Simulation summary

formula  symmetry  case  method  average volume per atom [Å^3/atom]
VNb3C2Si2  Pm, #6  -  DFT-PBEsol  13.1
MgHg4STe4  Imm2  -3% uniaxial strain along [001]  DFT-HSE06  32.4